Calculated properties

single V atom on freestanding 1H-MoTe2 monolayer with an Te divacancy formed by removing the top and bottom Te atoms of one column, where it lands, in a periodic sheet of 61 atoms
functional: HSE06+rVV10 on r²SCAN+rVV10 geometries
highest filled level relative to the vacuum (on the atom's side): -5.02 eV
lowest empty level relative to the vacuum (on the atom's side): -3.98 eV

one Re atom on free-standing monolayer 1T-HfSe2 with two Se vacancies, one in each face and as close as they can be, where it lands, in a periodic sheet of 46 atoms
functional: r²SCAN+rVV10
highest filled level relative to the vacuum (on the atom's side): -5.57 eV
lowest empty level relative to the vacuum (on the atom's side): -4.88 eV

Re adatom on a free-standing 1H-WSe2 monolayer with two neighbouring V_Se2 column vacancies, top and bottom Se missing in each, where it lands, in a periodic sheet of 77 atoms
functional: r²SCAN+rVV10
highest filled level relative to the vacuum (on the atom's side): -4.76 eV
lowest empty level relative to the vacuum (on the atom's side): -4.36 eV